{"formula": "CaMn(SO4)2", "sg": "P-3m1", "xc": "r2SCAN+U", "hydrostatic pressure coefficient of the energy gap [meV/GPa]": -35.9, "theoretical band gap volume deformation potential [eV]": 2.81, "theoretical volume deformation potential of the minimum direct band gap [eV]": 2.95, "d ln M/d ln V": 0.02, "B [GPa]": 78.3}